DFT results

We ran r²SCAN-D4//ωB97X-D3(BJ) on the gas-phase reaction CoCp(CO)2 + SiCl(OSiH3)3 → CoCl(CO)2 + Si(OSiH3)3(cyclo[CHCHCHCHCH]) (second reactant: a molecular model of a chloride; surface modeled: silica) (remark: not checked against measurements) and found that its activation enthalpy at 298 K (from separated reactants, singlet path) is 183.5 kJ/mol.
We ran LAK + Boltzmann transport with a constant relaxation time on half-Heusler LiInSn (r2SCAN lattice parameters and atomic positions) (remark: the same calculation in r2SCAN missed its lab check on Hall coefficients for a constant mean free path; its Fermi surface is small, so slight doping could change this greatly) and found that its ordinary weak-field Hall coefficient at 295 K (negative if electron-like) is -327 ×10⁻¹⁰ m³/C.
We ran rev-vdW-DF2 on solid Ti(C7H10FSi)Cl3 (C7H10FSi has SMILES C[Si](C)(F)[c-]1cccc1) (molecular crystal, space group P-1, 4 formula units per primitive cell) and found that its mean Ti-Cl bond length is 2.238 Å, its mean Ti-C bond length is 2.355 Å, its shortest intermolecular Cl-H contact is 2.75 Å, its shortest intermolecular F-H contact is 2.43 Å, its shortest intermolecular Cl-Cl contact is 3.43 Å and its shortest intermolecular Ti-Cl contact is 4.28 Å.
When a stack of SiO2 on Si(111) (model 2) (interface no. 2) is calculated with HISS (remark: one small model of the interface; the same calculation in HSE06 missed its lab check), the valence band offset (VBM of Si less that of amorphous SiO2) is 4.10 eV and the conduction band offset (CBM of amorphous SiO2 less that of Si) is 3.04 eV.
When Sb-substituted 4H-SiC (P63mc, dopant concentration 7.6×10²⁰ cm⁻³, 1.56% of C positions) (r2SCAN cell dimensions of the dopant-free crystal, periodic neutral dopants, h site 4-fold coordinated by Si, local point group 3m, spin-orbit effects excluded) is calculated with TASK on r²SCAN geometries (remark: not checked against measurements; another form is close in energy, and other methods may prefer it; the Fermi level is uncertain), the Fermi level above the conduction band edge is 0.347 eV.
We ran TASK on r²SCAN geometries on tetragonal SnO2 (P42/mnm) doped with 5.7×10²⁰ cm⁻³ Ti (2.08% of the Sn sites) (periodically repeated neutral dopants, lattice constants fixed at the undoped r2SCAN values, no SOC) (remark: not checked against measurements) and found that its mean energy of the third-lowest Ti d level in the conduction band (above the valence band edge) is 5.58 eV, its bottom of the third-lowest Ti d level in the conduction band (above the valence band edge) is 5.34 eV, its top of the third-lowest Ti d level in the conduction band (above the valence band edge) is 5.86 eV, its filling of the third-lowest Ti d level in the conduction band is 0.0 % and its share on Ti of the third-lowest Ti d level in the conduction band is 39 %.
When an O atom (bonded to H and Si, and to Al of the surface) of intact adsorbed SiMe3(OH) on am-Al2O3 with a surface OH concentration of 7.2 per nm² (areal coverage of 0.90 per square nanometer) is calculated with r²SCAN ΔSCF on r²SCAN+rVV10 geometries (remark: its lab check passed, but had no case like this; one small patch, and a learned potential made the glass; the surface is metastable, as it has a lower form), the core-level O 1s binding energy (from the vacuum level of the adsorbate-free surface, calibrated to one measured line) is 539.08 eV, the core-level O 1s binding-energy shift (relative to the substrate's own line) is 3.05 eV, the initial-state part of the O 1s shift (relative to the substrate's own line) is 2.24 eV and the final-state (screening) part of the O 1s shift (relative to the substrate's own line) is 0.81 eV.
When boron interstitial at the 30° Shockley partial in cubic Si in Fd-3m (Burgers vector 1/6⟨112⟩, line along ⟨110⟩, glide plane (111), core structure: glide set, with its core atoms paired along the line, one defect per 15.4 Å of line) is calculated with r2SCAN (remark: this method missed its lab check), the binding energy to the dislocation (positive if they attract, Fermi level 0.14 eV above the valence band) is 0.88 eV and the binding energy to the dislocation (positive if they attract, Fermi level 0.73 eV above the valence band) is 1.51 eV.